Simulation summary

crystal & case & theory & result \\
\hline
exit-channel complex of the gas-phase TaCl$_{5}$ + Si$_{2}$Cl$_{6}$ → Ta(SiCl$_{3}$)Cl$_{4}$ + SiCl$_{4}$ silylation & singlet & ωB97X-D3(BJ) & molar entropy at 298 K and 1 bar referenced to the isolated reactants -157.0 J/(mol K); internuclear distance R(Ta–Cl) of the additional bond between the two reactant fragments 2.83 Å; Mayer bond order (MBO) of the additional Ta–Cl bond linking the reactants 0.32; sum of Hirshfeld atomic charges Σq over the fragment from reactant 1 -0.05 e \\
an intermediate of the gas-phase ligand exchange Ir(acac)(CO)2 + BH3 → IrH(CO)2 + BH2OC(CH3)(CHC(CH3)(O)) & singlet, with both the old and the new bonds; acac: acetylacetonate & ωB97X-D3(BJ) & molar entropy at 298 K and 1 bar referenced to the isolated reactants -134.4 J/(mol K); internuclear distance R(Ir–B) of the additional bond between the two reactant fragments 2.30 Å; Mayer bond order (MBO) of the additional Ir–B bond linking the reactants 0.17; internuclear distance R(Ir–H) of the additional bond between the two reactant fragments 1.91 Å; Mayer bond order (MBO) of the additional Ir–H bond linking the reactants 0.25; sum of Hirshfeld atomic charges Σq over the fragment from reactant 1 0.16 e \\